Computed values

Formula, System, Method, Remark, Result
amorphous oxide with a metal composition of In:Ga:Zn = 5:1:3, "In atom (bonded to 4 O; to 5 O without the defect; 2.56 Å from the defect) at an O vacancy holding two H (charge 0; as two H on metals; the missing O was bonded to 3 In and 1 Zn; nearest metals In at 1.9 Å, In at 2.5 Å, In at 2.5 Å, Zn at 2.6 Å and In at 3.6 Å)", r2SCAN, "such values missed their lab check, which had only other elements; a learned potential made the glass", quadrupole coupling C_Q of ¹¹⁵In -295 MHz; field-gradient asymmetry η 0.52
a-InGaZnO4 obtained at a quenching rate of 3 K ps⁻¹, "In atom (bonded to 6 O at 2.06 to 2.45 Å), no defects, quench #1", HSE06 on r²SCAN geometries, "such values missed their lab check, which had only other elements; a learned potential made the glass; the sign means little, as η is near 1", quadrupole coupling C_Q of ¹¹⁵In 163 MHz
amorphous In-Ga-Zn oxide (In:Ga:Zn = 3:1:2), "In atom (bonded to 6 O at 2.12 to 2.38 Å), defect-free, quenched sample 2", r2SCAN, "such values missed their lab check, which had only other elements; a learned potential made the glass", quadrupole coupling C_Q of ¹¹⁵In 205 MHz; field-gradient asymmetry η 0.47
amorphous indium-gallium oxide (1:1 In:Ga), "In atom (bonded to 5 O; 3.58 Å from the defect) at interstitial H (charge -1; as a hydroxyl; nearest metals Ga at 2.4 Å, In at 2.6 Å, In at 2.7 Å, Ga at 2.8 Å and Ga at 2.9 Å)", LAK on r²SCAN geometries, "such values missed their lab check, which had only other elements; a learned potential made the glass; the structure isn't a minimum in HSE06; metals trap two of the electrons, and in HSE06 such forms are almost never as stable as charge +1; includes a lasting rearrangement of the glass", quadrupole coupling C_Q of ¹¹⁵In 237 MHz
amorphous oxide with a metal composition of In:Ga:Zn = 3:1:1, "In atom (bonded to 6 O at 2.11 to 2.37 Å), no defects, quench #3", r²SCAN with semicore states, "such values missed their lab check, which had only other elements; a learned potential made the glass", quadrupole coupling C_Q of ¹¹⁵In 235 MHz
amorphous indium-gallium oxide (3:1 In:Ga), "In atom (bonded to 5 O at 2.03 to 2.31 Å), no defects, quench #2", HSE06 on r²SCAN geometries, "such values missed their lab check, which had only other elements; a learned potential made the glass", quadrupole coupling C_Q of ¹¹⁵In 228 MHz
amorphous In-Zn oxide (In:Zn = 2:1), "In atom (bonded to 6 O; 2.80 Å from the defect) at interstitial H (charge +1; as a hydroxyl; nearest metals Zn at 2.3 Å, In at 2.6 Å, In at 2.7 Å, In at 2.8 Å and In at 2.8 Å)", HSE06 on r²SCAN geometries, "such values missed their lab check, which had only other elements; a learned potential made the glass", quadrupole coupling C_Q of ¹¹⁵In 210 MHz
amorphous oxide with a metal composition of In:Ga:Zn = 10:1:1, "In atom (neighbours O at 2.15, 2.17, 2.18, 2.18, 2.22 and 2.22 Å; nearest metal In at 3.14 Å; 2.91 Å from the defect) at interstitial H (charge +1; as a hydroxyl; nearest metals In at 2.5 Å, In at 2.6 Å, In at 2.8 Å, In at 2.9 Å and In at 2.9 Å)", LAK on r²SCAN geometries, "such values missed their lab check, which had only other elements; a learned potential made the glass; the structure isn't a minimum in HSE06; includes a lasting rearrangement of the glass; the sign means little, as η is near 1", quadrupole coupling C_Q of ¹¹⁵In 78 MHz; field-gradient asymmetry η 0.98
amorphous In-Ga-Zn oxide (In:Ga:Zn = 2:1:1), "In atom (neighbours O at 2.05, 2.15, 2.20 and 2.20 Å; H at 1.80 Å; nearest metal In at 3.28 Å; 1.8 Å from the defect) at interstitial H (charge -1; as H on metal; nearest metals In at 1.8 Å, Ga at 2.4 Å, In at 2.6 Å, In at 3.2 Å and Zn at 3.4 Å)", r2SCAN, "such values missed their lab check, which had only other elements; a learned potential made the glass; usually not the lowest form at this charge; includes a lasting rearrangement of the glass", quadrupole coupling C_Q of ¹¹⁵In -233 MHz; field-gradient asymmetry η 0.28
amorphous indium-zinc oxide (5:1 In:Zn), "In atom (bonded to 6 O; 3.50 Å from the defect) at interstitial H (charge -1; as H on metal; nearest metals Zn at 1.6 Å, In at 1.9 Å, In at 2.9 Å, Zn at 3.1 Å and In at 3.5 Å)", LAK on r²SCAN geometries, "such values missed their lab check, which had only other elements; a learned potential made the glass; usually not the lowest form at this charge", quadrupole coupling C_Q of ¹¹⁵In 254 MHz
amorphous In-Ga-Zn oxide (In:Ga:Zn = 4:1:1), "In atom (bonded to 6 O; 3.75 Å from the defect) at an O vacancy (charge +2; the missing O was bonded to 3 In and 1 Ga; nearest metals In at 2.2 Å, In at 2.4 Å, Ga at 2.6 Å, In at 2.8 Å and In at 3.8 Å)", LAK on r²SCAN geometries, "such values missed their lab check, which had only other elements; a learned potential made the glass", quadrupole coupling C_Q of ¹¹⁵In 264 MHz
In2O3 (amorphous), "In atom (with a share of the trapped electrons; neighbours O at 2.08, 2.13, 2.17 and 2.59 Å; nearest metal In at 2.89 Å; 1.43 Å from the defect) at an O vacancy holding one H (charge -1; as H on metal; the missing O was bonded to 3 In; nearest metals In at 1.4 Å, In at 1.9 Å, In at 2.3 Å, In at 3.1 Å and In at 3.8 Å)", HSE06 on r²SCAN geometries, "such values missed their lab check, which had only other elements; a learned potential made the glass; metals trap two of the electrons, and in HSE06 such forms are almost never as stable as charge +1", quadrupole coupling C_Q of ¹¹⁵In 258 MHz; field-gradient asymmetry η 0.71